First-principles data

formula  space group  case  functional  result
Pb2SnSTe2  I4/mmm  at a pressure of 1.5 GPa  HSE06  relative volume change -3.093 %
Zr2Ti3Ge4  P21/c  +2.4% biaxial strain in the (001) plane, other dimensions held  PBEsol  average DOS within approximately ±0.4 eV of the Fermi level 0.636 states/eV per atom; strain energy per atom 18.34 meV/atom; avg. in-plane stress (+ = tension) 7.555 GPa